DFT results

1. monoclinic HfO2 (P21/c, monoclinic), S_O–Mg_Hf, charge -1, spin 1/2, on the O site with 3 Hf at a mean 2.08 Å, about C1 symmetry, nucleus: O with 3 Hf at 2.08 to 2.14 Å, 3.0 Å from the atom with the most spin: r²SCAN on HSE06 geometries (remark: this charge is never the stable one; in a test radical the isotropic part was over 25% off the all-electron value) a_iso(¹⁷O) -9.32 MHz, anisotropic ¹⁷O hyperfine coupling constant b (A∥ = a + 2b) -4.48 MHz
2. α-Al2O3 (R-3c, rhombohedral), Mg_Al–C_O, charge -1, spin 1, about C1 symmetry, nucleus: O with 4 Al at 1.85 to 2.00 Å, 2.66 Å from the atom with the most spin: HSE06 a_iso(¹⁷O) -10.1 MHz, anisotropic ¹⁷O hyperfine coupling constant b (A∥ = a + 2b) -3.62 MHz, ¹⁷O CQ 2.65 MHz, EFG asymmetry parameter η 0.33, spin density integrated over the atom's Voronoi cell 0.043 electrons, s-orbital spin population in the atom's PAW sphere 0.003 electrons